crystal & symmetry & system & theory & remark & result \\
\hline
gas-phase reaction Al(CH2CHCH2)Cl2 → Al(CH2CHCH2)Cl + Cl & - & - & RPBE//PBE0-D3(BJ) & not checked against measurements & ΔH_298K of reaction 433.2 kJ/mol \\
hydrolytic Si–N scission by the acid H3O⁺(aq) in a Si(NH2)2F-NHSiH3 cluster representing silicon nitride & - & 6 extra explicit H2O, [etchant] = 1 M, associative pathway & ωB97M-V/SMD//B3LYP-D4 & this method missed its lab check & G(TS4) − G(separated reactants) for Si–O bond formation at 25 °C -43.7 kJ/mol; G(INT4, adduct) − G(separated reactants) at 25 °C -64.0 kJ/mol; free energy of intermediate 5 (adduct) at 25 °C with respect to the separated reactants -39.8 kJ/mol; Gibbs energy of the sixth transition state relative to the separated reactants (2 H transfers, 25 °C) -32.6 kJ/mol; Gibbs free energy of intermediate 6 (adduct) relative to the separated reactants at 25 °C -95.8 kJ/mol; Gibbs energy of the seventh transition state relative to the separated reactants (Si-N breaks, 25 °C) -76.7 kJ/mol \\
(100) face of β-ZrF4 & - & reaction Zr* + 4 F* + 2 iPrOH(g) → Zr vacancy + ZrF2(OiPr)2(g) + 2 HF(g) at a top Zr atom (originally bonded to 6 F), 1.54 nm² supercell & ωB97M-V//r2SCAN+rVV10 & r2SCAN+rVV10 missed its lab check on which materials etch & overall reaction energy, normalized per atom removed 4.21 eV \\
ZnInGaO4 & R3m & germanium dopant on a gallium site, modeled as ordered, 1 x 10^20 defects per cm^3 of charge +1, ignoring phonon scattering by free carriers, mean over all directions & HSE06 (partly with r2SCAN force constants) + T-matrix and Boltzmann transport & the same calculation in r2SCAN missed its lab check on dopants that give free carriers; the defect's scattering is probably a little low; the real, disordered material conducts heat much less well; probably a little high, from the phonon mesh & suppression of the phonon thermal conductivity at 300 K 2.0 %; 1/κ_defective − 1/κ_pristine at 300 K 0.82 m K/kW \\
indium gallium oxide (amorphous, 1 In per 1 Ga) & - & Ga atom (bonded to 5 O; 3.24 Å from the defect) at an O vacancy holding one H (charge +1; as H on metal; the missing O was bonded to 3 In and 1 Ga; nearest metals Ga at 1.8 Å, In at 2.3 Å, In at 2.4 Å, Ga at 3.2 Å and In at 3.3 Å) & r2SCAN & such values missed their lab check; a learned potential made the glass & ⁷¹Ga quadrupole coupling constant (C_Q) -14.5 MHz; electric field gradient asymmetry parameter 0.35 \\
TiN & Fm-3m & freestanding [111]-oriented nanowire, 0.63 nm in diameter,, 24 atoms per unit cell, composition Ti12N12, T = 300 K, transport along the wire axis & r2SCAN & not checked against measurements; magnetic here, unlike the bulk, perhaps spuriously & ballistic Landauer conductance at μ − EF = -0.2 eV 2.00 G₀; ballistic Landauer conductance at μ − EF = -0.1 eV 2.21 G₀; ballistic Landauer conductance at μ − EF = +0.1 eV 2.42 G₀; ballistic Landauer conductance at μ − EF = +0.2 eV 1.63 G₀ \\
two H trapped at one O vacancy in amorphous Ga2O3 & - & average over sites & DD-PBE0 + transition-state theory with r2SCAN prefactors & a learned potential made the glass; not checked against measurements & lg of the lowest-barrier 2 metal–H → H2 rate in s⁻¹, 0 charge state, 100 °C -6.3; lg of the lowest-barrier 2 metal–H → H2 rate in s⁻¹, 0 charge state, 250 °C -0.8; lg of the lowest-barrier 2 metal–H → H2 rate in s⁻¹, 0 charge state, 400 °C 2.3 \\
Ge(100)-(2×1) with one OH and one H coadsorbed on each dimer in a non-alternating arrangement along the row & - & C atom (in C9H24HfN3; bonded to 3 H and N; one of 3 alike) of the adsorbed product of the step O-H* + Hf(NEtMe)4 → O-Hf(NEtMe)3* + HNEtMe, surface coverage 0.78 nm⁻² & HSE06 ΔSCF on r2SCAN+rVV10 geometries & not checked against measurements; the product may have lower forms & C 1s CLS (reference: C bound to 3 H and 1 N in gas-phase TEMAHf) -0.29 eV \\